DFT results

Compound  Symmetry  Case  Functional  Result
BaNaSeF  P4/nmm  -  N12  electron band mass 0.33 m0
PdNi2Ga  P4/mmm  on the lattice of PdNi2Al  MACE-MPA-0 (machine-learned potential)  wavenumber of the lowest-lying optical phonon at the Brillouin zone centre (negative if imaginary) 116.5 1/cm